First-principles data

With PBEsol, we obtain for tetragonal Mn4YBaP4 (space group P4/mmm) a unit cell dimension a of 3.781 Å, a cell parameter along the c axis of 11.12 Å, a ρ of 5.955 g/cm³, a mean NN distance of 2.411 Å, a minimum first-shell distance around Ba of 3.283 Å and a maximum distance from Ba to its first-shell neighbors of 3.781 Å. With PBEsol, we obtain for LaSn2TaO6 (space group Fm-3m) (remark: without LO-TO splitting) a highest Γ-point phonon frequency of 854 cm-1.